DFT results

crystal of SnO<sub>2</sub> with gallium doping of 10^15 per cm³, thermally annealed at 950 °C following 950 °C growth at anion share 1 under hydrogen at 10^0 bar / VASP (PBEsol with hybrid band edges) (remark: hydrogen from H2 or its compound with the anion, whichever gives it the lower chemical potential) / Fermi level at 300 K: 1.04 eV / log10 of the solubility per cm³: 18.08 / supersaturation: -1.19 eV
Zn<sub>4</sub>Ag<sub>4</sub>PdMg (R-3m) / r2SCAN meta-GGA / computed band gap: 0.0 eV
Bi<sub>2</sub>HgZr<sub>2</sub>N (P-3m1) / r2SCAN meta-GGA / formation energy: -0.8 eV/atom
ATS-type AlAsO4 at 310 K and 6 bar / PBE-D3(BJ) / energy above the quartz form: 12.4 kJ/mol per T
WS2: monolayer WS2 with 1 O and 2 H added, and 2 W removed, structure 5c424e / our DFT code (PBEsol) / energy from the start: 0.25 eV
threefold vacancy beside Ta and La in HfO2 at Δμ(O) = −1 eV / VASP (PBEsol, Makov-Payne) / depth of the first electron: 1.46 eV / optical depth of the first electron: 2.56 eV / correlation energy U: 0.323 eV / binding energy: 1.07 eV
Pt/Pd/Ir(111) / RPBE with the computational hydrogen electrode / overpotential of oxygen reduction: 0.388 V
ordered GaSe<sub>0.5</sub>S<sub>0.5</sub> (R3m) / HSE06+D3 / volume: 22 Å³/atom